Calculated properties

Calculations on thermal ALD of ruthenium films on Ru(101̄1) from the trimethylenemethane complex Ru(tmm)(CO)₃ with HCOOH as the second reactant (doses: 10 Pa for 2 s then 100 Pa for 10 s, with 5 s purges, tmm: trimethylenemethane) with a mean-field microkinetic model on r²SCAN+rVV10//rev-vdW-DF2 (worse than guessing on published processes) (remark: this model missed its lab check; the model has no sink for the precursor's carbon, so any that stays limits growth; no growth of Ru, with solid C favoured; that may be false, as this functional puts deposition too far uphill) yield a net growth per cycle (GPC) of Ru at 100 °C of 0.00 atoms/nm² and a net growth per cycle (GPC) of Ru at 200 °C of 0.00 atoms/nm².